{"formula": "4H-SiC", "sg": "P63mc", "case": "B on C's site next to interstitial F, 4H polytype, charge -1, spin 1/2, on the quasi-cubic site of C, about Cs symmetry, nucleus: Si with 3 C at 1.87 to 1.90 Å and 1 B at 1.91 Å, 1.91 Å from the atom with the most spin", "xc": "DFT-HSE06", "remark": "this charge is never the stable one; the isotropic part lacks core polarization", "weakest principal silicon-29 hyperfine coupling [MHz]": -11.2, "²⁹Si principal hyperfine coupling constant (intermediate in magnitude) [MHz]": -11.8, "largest-magnitude principal value of the ²⁹Si hyperfine tensor [MHz]": -36.2}
{"formula": "beta-N4Si3", "case": "vanadium incorporated on the Si sublattice, charge -1, spin 1, about Cs symmetry, nucleus: Si with 4 N at 1.68 to 1.74 Å, 3.07 Å from the atom with the most spin", "xc": "DFT-HSE06", "remark": "the isotropic part lacks core polarization", "weakest principal silicon-29 hyperfine coupling [MHz]": -6.55, "²⁹Si principal hyperfine coupling constant (intermediate in magnitude) [MHz]": -6.80, "largest-magnitude principal value of the ²⁹Si hyperfine tensor [MHz]": -9.02}
{"formula": "N2OSi2", "sg": "Cmc21", "case": "Mn incorporated on the Si sublattice (Mn_{Si}), charge -2, spin 5/2, about C1 symmetry, nucleus: Si with 1 O at 1.56 Å and 3 N at 1.75 Å, 3.13 Å from the atom with the most spin", "xc": "DFT-HSE06", "remark": "the isotropic part lacks core polarization", "weakest principal silicon-29 hyperfine coupling [MHz]": -4.37, "²⁹Si principal hyperfine coupling constant (intermediate in magnitude) [MHz]": -4.41, "largest-magnitude principal value of the ²⁹Si hyperfine tensor [MHz]": -5.94}
{"formula": "alpha-quartz SiO2", "sg": "P3221", "case": "Ge on Si's site next to Sn on Si's site, charge -1, spin 1/2, about C1 symmetry, nucleus: Si with 4 O at 1.58 to 1.63 Å, 3.34 Å from the atom with the most spin", "xc": "DFT-HSE06", "remark": "a lower, rearranged state exists; the isotropic part lacks core polarization", "weakest principal silicon-29 hyperfine coupling [MHz]": -12.5, "²⁹Si principal hyperfine coupling constant (intermediate in magnitude) [MHz]": -12.6, "largest-magnitude principal value of the ²⁹Si hyperfine tensor [MHz]": -14.9}
{"formula": "O4SiZr", "sg": "I41/amd", "case": "La–La defect pair (La_{Zr}–La_{Zr}), charge +2, spin 2, about C2 symmetry, nucleus: Si with 4 O at 1.60 to 1.65 Å, 1.65 Å from the atom with the most spin, mean of 2 alike", "xc": "DFT-HSE06", "remark": "the defect's images may have set the spin's place; the isotropic part lacks core polarization", "weakest principal silicon-29 hyperfine coupling [MHz]": 6.25, "²⁹Si principal hyperfine coupling constant (intermediate in magnitude) [MHz]": 6.88, "largest-magnitude principal value of the ²⁹Si hyperfine tensor [MHz]": 7.26}
{"formula": "diamond cubic Si", "case": "substitutional Cl (Cl_{Si}), charge 0, spin 1/2, about C1 symmetry, nucleus: Si with 4 Si at 2.35 to 2.36 Å, 6.81 Å from the atom with the most spin", "xc": "DFT-HSE06", "remark": "may be spin-contaminated; rough, as it's sensitive to the k-mesh; the isotropic part lacks core polarization", "weakest principal silicon-29 hyperfine coupling [MHz]": 36.3, "²⁹Si principal hyperfine coupling constant (intermediate in magnitude) [MHz]": 38.6, "largest-magnitude principal value of the ²⁹Si hyperfine tensor [MHz]": 45.2}
{"formula": "HfZrO4", "sg": "Pc", "case": "N on O's site next to Si on Hf's site, polar orthorhombic phase, Hf and Zr in alternate (001) planes, charge +2, spin 1/2, on the O site with 2 Hf and 2 Zr at a mean 2.19 Å, about C1 symmetry, nucleus: Si with 3 O at 1.64 to 1.66 Å and 1 N at 1.81 Å, part of the defect, 1.81 Å from the atom with the most spin", "xc": "DFT-HSE06", "remark": "the isotropic part lacks core polarization", "weakest principal silicon-29 hyperfine coupling [MHz]": 25.7, "²⁹Si principal hyperfine coupling constant (intermediate in magnitude) [MHz]": 26.9, "largest-magnitude principal value of the ²⁹Si hyperfine tensor [MHz]": 28.4}